First-principles data

When Ni3Sn2Pb (R32, No. 155) is calculated with DFT (PBEsol), the density of electronic states g(E) within roughly 0.4 eV on either side of the Fermi level is 0.524 states/eV per atom.
When W2Ni (I4/mcm, No. 140) is calculated with DFT (PBEsol), the density of electronic states g(E) within roughly 0.2 eV on either side of the Fermi level is 1.006 states/eV per atom, the G_VRH is 138.7 GPa, the Young's modulus E in the Hill approximation is 362.4 GPa, the elastic tensor component C11 is 471.3 GPa, the elastic tensor component C12 is 253.0 GPa and the elastic tensor component C13 is 219.2 GPa.